formula; symmetry; system; theory; electron effective mass [m0]
monoclinic HfPtS4; P2/m; -; PBE+D3(BJ); 0.43
rhombohedral Mg6ZnO7; R-3m; +1.6% uniaxial deformation along [0001]; PBE; 0.42